{"compound": "gaseous Ti(C5Me5)(OMe)⁻", "system": "anion of: methoxo(pentamethylcyclopentadienyl)titanium", "method": "ωB97M-V//ωB97X-D3(BJ)", "remark": "a ground state's spin is unsure; more diffuse functions might bind the anion more", "spin multiplicity of the ground state": 2}
{"compound": "gaseous Ru(CO)3(PF3)⁺", "system": "cation of: tricarbonyl(trifluorophosphine)ruthenium", "method": "ωB97M-V//ωB97X-D3(BJ)", "spin multiplicity of the ground state": 2}